Pt(CH3)2(CO)2 adsorbed on Si-terminated PtSi(011) (axes b < a < c) carrying 5.7 preadsorbed Cl per nm², supercell area of 1.58 nm²; optB88-vdW//rev-vdW-DF2 (remark: the same calculation in rev-vdW-DF2 missed its lab check on clean surfaces; the surface itself rearranges; it may split as it lands; it binds differently on the clean surface); adsorption energy penalty vs. the clean surface (positive = weaker binding) 0.89 eV
NH3/Mo(110) with 1.7 acac nm⁻² preadsorbed, 1.75 nm² cell, acac: acetylacetonate; RPBE//rev-vdW-DF2 (remark: the same calculation in rev-vdW-DF2 missed its lab check on clean surfaces; the search may have missed a lower arrangement of the layer; the clean surface's cell may differ in width); adsorption energy penalty vs. the clean surface (positive = weaker binding) 0.29 eV